formula & symmetry & method & remark & mean electron mass [m_e] \\
\hline
ordered Sn0.25Si0.75O2 & P-4, no. 81 & AM05 & - & 0.83 \\
Pb4SnSe5 & C2/m, no. 12 & r²SCAN & doubtful & 0.13 \\
Y2ScIn3Se6 & C2/m, no. 12 & HSE06 & doubtful & 1.02 \\
Na4AuI2Cl & P2/m, no. 10 & mTASK & - & 0.46 \\